Computed values

At the r2SCAN meta-GGA level, a neutral Pd monovacancy (site 3 of 3) in Au1 Ca2 Pd3 Si4 (#115) (40 atoms/cell) shows a mean outward shift of the defect site's first shell of neighbours of 0.050 Å and a largest shift of a host atom of 0.057 Å.

At the r2SCAN meta-GGA level, a neutral Fe vacancy in Zr2FeAl3 (R-3m) (24-atom cell) (remark: doubtful: the result may have an error that comes from the set-up or the analysis) shows a mean outward shift of the defect site's first shell of neighbours of -0.015 Å.

At the r2SCAN meta-GGA level, a neutral Sn monovacancy (site 4 of 4) in ordered Si0.5Sn0.5 (#156) (32 atoms/cell) shows a mean outward shift of the defect site's first shell of neighbours of -0.125 Å and a largest shift of a host atom of 0.155 Å.

According to r2SCAN meta-GGA, a neutral Na-on-Si antisite defect in H6 Li1 Na1 Si1 (#149) (72 atoms/cell) has a mean outward shift of the defect site's first shell of neighbours of 0.377 Å and a largest shift of a host atom of 0.988 Å.

At the r2SCAN+rVV10 level, a neutral S-on-Te antisite in MoSTe (P-6m2) (54-atom cell) shows a mean outward shift of the defect site's first shell of neighbours of -0.033 Å and a largest shift of a host atom of 0.089 Å.

According to r2SCAN meta-GGA, a neutral Na vacancy (site 1 of 2) in Na2PbMnBr6 (R3) (30-atom cell) has a mean outward shift of the defect site's first shell of neighbours of 0.036 Å and a largest shift of a host atom of 0.338 Å.

According to r2SCAN meta-GGA, a neutral Mn monovacancy (next to 2 Co, 4 Fe and 2 Mn) in Co1 Fe4 Mn3 (#12) (32 atoms/cell) (remark: doubtful: the cell may not be fully relaxed) has a mean outward shift of the defect site's first shell of neighbours of -0.193 Å and a largest shift of a host atom of 0.432 Å.

At the r2SCAN meta-GGA level, a neutral In monovacancy in Br2 Cs1 In1 (#15) (32 atoms/cell) shows a mean outward shift of the defect site's first shell of neighbours of 0.787 Å and a largest shift of a host atom of 1.547 Å.

According to r2SCAN meta-GGA, a neutral Ta monovacancy (site 1 of 5) in ordered Ta7W0.5Mo0.5 (#123) (32 atoms/cell) has a mean outward shift of the defect site's first shell of neighbours of -0.142 Å and a largest shift of a host atom of 0.143 Å.

At the r2SCAN meta-GGA level, a neutral Ge monovacancy (6-fold site) in Ge7 Nb10 (#162) (34 atoms/cell) shows a mean outward shift of the defect site's first shell of neighbours of -0.168 Å and a largest shift of a host atom of 0.171 Å.

At the r2SCAN meta-GGA level, a neutral In monovacancy (site 2 of 4) in As1 In6 N2 P3 (#8) (36 atoms/cell) shows a mean outward shift of the defect site's first shell of neighbours of -0.734 Å and a largest shift of a host atom of 2.126 Å.

According to r2SCAN meta-GGA, a neutral C-on-N antisite defect (site 2 of 3) in C1 Hf2 Mo4 N5 (#5) (36 atoms/cell) has a mean outward shift of the defect site's first shell of neighbours of -0.011 Å and a largest shift of a host atom of 0.037 Å.

At the DFT (PBEsol) level, a neutral Fe-on-B antisite defect (site 1 of 2) in iron(II) pyroborate (#2) (36 atoms/cell) shows a mean outward shift of the defect site's first shell of neighbours of 0.329 Å and a largest shift of a host atom of 0.930 Å.

According to r2SCAN meta-GGA, a neutral Pt vacancy (8-fold site) in Ca2Pt3AlGe4 (P-4m2) (30-atom cell) has a mean outward shift of the defect site's first shell of neighbours of 0.024 Å and a largest shift of a host atom of 0.133 Å.

At the r2SCAN meta-GGA level, a neutral I-on-Br antisite in Cs2PdI2Br4 (I4/mmm) (36-atom cell) shows a mean outward shift of the defect site's first shell of neighbours of 0.030 Å and a largest shift of a host atom of 0.109 Å.

According to r2SCAN meta-GGA, a neutral Al vacancy in Zr2V3Al (R-3m) (24-atom cell) has a mean outward shift of the defect site's first shell of neighbours of 0.015 Å and a largest shift of a host atom of 0.124 Å.

At the r2SCAN meta-GGA level, a neutral C monovacancy (site 4 of 5) in C5 Hf1 W1 Zr3 (#160) (30 atoms/cell) shows a mean outward shift of the defect site's first shell of neighbours of 0.179 Å and a largest shift of a host atom of 0.280 Å.

At the r2SCAN meta-GGA level, a neutral Y-on-Ca antisite defect in Al9 Ca1 Y2 (#166) (48 atoms/cell) shows a mean outward shift of the defect site's first shell of neighbours of -0.017 Å and a largest shift of a host atom of 0.041 Å.

According to DFT (PBEsol), a neutral Rh monovacancy in cubic Laves phase YbRh2 (24 atoms/cell) has a mean outward shift of the defect site's first shell of neighbours of 0.003 Å and a largest shift of a host atom of 0.032 Å.

According to r2SCAN meta-GGA, a neutral Sb-on-Mg antisite in RbMgSb (P4/nmm) (48-atom cell) has a mean outward shift of the defect site's first shell of neighbours of 0.153 Å and a largest shift of a host atom of 0.195 Å.

According to r2SCAN+rVV10, a neutral Se monovacancy (site 4 of 7) in ordered W0.75Mo0.25S0.25Se1.75 (#6) (24 atoms/cell) has a mean outward shift of the defect site's first shell of neighbours of -0.059 Å and a largest shift of a host atom of 0.067 Å.

According to r2SCAN meta-GGA, a neutral Y-on-Zn antisite defect in Hf2 Y1 Zn6 (#191) (27 atoms/cell) has a mean outward shift of the defect site's first shell of neighbours of 0.149 Å and a largest shift of a host atom of 0.203 Å.

At the r2SCAN meta-GGA level, a neutral Pd monovacancy (site 3 of 3) in P6 Pd5 Pt1 Sr4 (#71) (32 atoms/cell) shows a mean outward shift of the defect site's first shell of neighbours of 0.037 Å and a largest shift of a host atom of 0.103 Å.

According to r2SCAN meta-GGA, a neutral Zn monovacancy (site 3 of 4) in ordered Cd0.5Zn0.5O (#8) (32 atoms/cell) has a mean outward shift of the defect site's first shell of neighbours of 0.481 Å and a largest shift of a host atom of 1.129 Å.

At the r2SCAN meta-GGA level, a neutral Rh monovacancy (site 3 of 3) in In1 La2 Rh4 Sn3 (#115) (30 atoms/cell) shows a mean outward shift of the defect site's first shell of neighbours of -0.094 Å and a largest shift of a host atom of 0.153 Å.

According to r2SCAN meta-GGA, a neutral Ti-on-Zn antisite in Zn2TiO4 (Fd-3m) (28-atom cell) has a mean outward shift of the defect site's first shell of neighbours of -0.027 Å and a largest shift of a host atom of 0.052 Å.

According to r2SCAN meta-GGA, a neutral Ge-on-Ni antisite (13-fold site) in Ni2Ge (P-62m) (27-atom cell) has a mean outward shift of the defect site's first shell of neighbours of 0.010 Å and a largest shift of a host atom of 0.280 Å.

According to r2SCAN meta-GGA, a neutral W monovacancy (site 2 of 2) in Ir5 Pt1 W2 (#38) (32 atoms/cell) has a mean outward shift of the defect site's first shell of neighbours of 0.006 Å and a largest shift of a host atom of 0.048 Å.

At the r2SCAN meta-GGA level, a neutral P vacancy in Fr2AsP2 (Fmmm) (30-atom cell) shows a mean outward shift of the defect site's first shell of neighbours of -0.001 Å and a largest shift of a host atom of 0.097 Å.

At the r2SCAN meta-GGA level, a neutral Ta-on-Ti antisite defect in Si6 Ta1 Ti2 (#21) (36 atoms/cell) shows a mean outward shift of the defect site's first shell of neighbours of 0.023 Å and a largest shift of a host atom of 0.036 Å.

According to r2SCAN meta-GGA, a neutral Na-on-Ba antisite (site 1 of 2) in NaBa3Ta2O9 (P-3m1) (30-atom cell) has a mean outward shift of the defect site's first shell of neighbours of 0.012 Å and a largest shift of a host atom of 0.056 Å.

According to r2SCAN meta-GGA, a neutral Ge-on-Al antisite in Ca3AuAl3Ge2 (P31m) (27-atom cell) has a mean outward shift of the defect site's first shell of neighbours of 0.014 Å and a largest shift of a host atom of 0.094 Å.